DFT results

We ran r2SCAN+rVV10 on CsBaTaS₄ in P2₁/m and found that its elastic constant (C11) is 22.5 GPa, its elastic constant (C12) is 8.4 GPa, its elastic constant (C13) is 13.4 GPa, its elastic constant (C22) is 41.7 GPa, its elastic constant (C23) is 9.4 GPa and its elastic constant (C33) is 32.8 GPa.
When Hf₂Se₃S₃ in Pm is calculated with r2SCAN+rVV10, the elastic constant (C46) is 1.4 GPa.